Simulation summary

Crystal, System, Functional, Remark, Energy of the initial state relative to the neutral passivated site alone and a hole at the valence edge of GaAs [eV], Final-state total energy relative to the neutral passivated site plus a hole at the GaAs valence-band edge [eV]
dangling orbital on arsenic coordinated by two Ga and one Al in the vicinity of the interface that Al2O3 forms with the As-terminated (001) surface of GaAs, "1.0 Å into the GaAs from interface 2, the lower As-terminated (001) face of GaAs against Al2O3, total charge +1, reaction: among the atoms of As-H, a step that breaks As-H and forms As-H and As-As", r2SCAN, one path at one site in one model; not checked against measurements, 0.09, -0.26